First-principles data

Compound, Symmetry, Theory, Shear modulus μ [GPa], E-modulus [GPa], lab value
Ti2Os4SnGe, P4/mmm, DFT-r2SCAN, 134, 343, -
FeIr2, Immm, DFT-r2SCAN, 140, 360, -
FrRaSiPN4, Cmc21, r2SCAN+D4, 30, 75, -
GaAl₂N₃, No. 119, DFT-r2SCAN, 125, 311, -
Ba7I2F12, P-6, DFT-r2SCAN, 23, 59, -
SrLa₄NiS₄, No. 63, DFT-PBEsol, 34, 87, -
Zr₅Ga₂C₃, No. 166, DFT-r2SCAN, 105, 253, -
Ba2H3(OH), P21/m, r2SCAN+rVV10, 18, 46, -
CaTaSiO₄N, No. 15, DFT-r2SCAN, 66, 170, -
TaS₂Br₂, No. 70, DFT-r2SCAN, 17, 42, -
Ta₄FeRu₂, No. 139, DFT-r2SCAN, 91, 239, -
Al₆AsP₅, No. 5, r2SCAN+rVV10, 50, 126, -
InSe (indium(II) selenide), No. 164, DFT-r2SCAN, 11, 27, -
Yb2LuTaO6, P21/c, DFT-r2SCAN, 81, 210, -
Zr₄P₂Te₃, No. 164, r2SCAN+rVV10, 31, 79, -
Mg₅Pd₆Bi, No. 123, DFT-r2SCAN, 24, 67, -
LaMgAlSiN4, P31, DFT-r2SCAN, 100, 248, -
Sc₅Te₆, No. 12, r2SCAN+rVV10, 37, 91, -
AlW2O6, P-1, DFT-r2SCAN, 137, 352, -
CaLaSb2, R-3m, DFT-r2SCAN, 13, 36, -
Mg₇Nb₁₈O₃₆, No. 164, DFT-r2SCAN, 74, 182, -
P₂O₅ (phosphorus(V) oxide), No. 92, DFT-r2SCAN, 83, 213, "P2O5 (amorphous): shear modulus = 12.1 GPa, Young's modulus = 31.3 GPa (293 K)"
YAgOTe, No. 129, DFT-r2SCAN, 37, 97, -
SrAu, No. 63, r2SCAN+rVV10, 20, 51, -